First-principles data

DFT-r2SCAN run on Sc5Sn3S [P6_3/mcm, #193] finished: electrons per atom (filled shells, S 3p) = 4.7, band centre from the Fermi level (filled shells, S 3p) = -5.11 eV
r2SCAN+rVV10 run on C19H24N4O3 [P1, #1] finished: energy above hull = 147 meV/atom, cohesive energy = 4.81 eV/atom, density = 1.36 g/cm³
DFT-r2SCAN run on YbPd [Pnma, #62] finished: plasma frequency = 1.65 eV, rms Fermi velocity = 0.94 ×10⁵ m/s, resistivity times mean free path = 26.4 ×10⁻¹⁶ Ω m², lowest plasma frequency = 1.49 eV, highest plasma frequency = 1.78 eV, resistivity times mean free path along best axis = 23.9 ×10⁻¹⁶ Ω m²
r2SCAN+rVV10 run on ordered Y2BiSb0.5As0.5 [P2/m, #10] finished: colour CIELAB (L*) = 67, colour CIELAB (a*) = 3, colour CIELAB (b*) = -1, colour CIELAB (C*) = 3
DFT-r2SCAN run on GdRhTe [F-43m, #216] finished: electron effective mass = 0.26 m_e
r2SCAN+rVV10 run on Tl5Rh2Cl12 [C2/m, #12] finished: mean Bader charge (Tl) = 0.84 e, mean Bader charge (Rh) = 0.97 e, mean Bader charge (Cl) = -0.51 e
DFT-r2SCAN run on Sr3ZnSb2O9 [P-3m1, #164] finished: calculated least direct gap = 1.66 eV, calculated band gap with spin-orbit coupling = 1.52 eV
r2SCAN+U run on Mg14NiFeO16 [Pmmm] finished: bulk modulus = 170 GPa